Computed values

unsupported (100) nanosheet comprising 6 cationic layers of orthorhombic Pca21-ZrO₂, polar axis c, 1×2 cell, bare, doped with 1 N for O and 1 F for O per 51 Å² cell, dopants in the middle layers; r²SCAN on r²SCAN+rVV10 geometries (remark: not checked against measurements; the doped film is only metastable); solution energy (taking up HF and NH3 and giving off H2O): 1.901 eV per N; magnitude of the change on doping in the vacuum-level step: 0.14 eV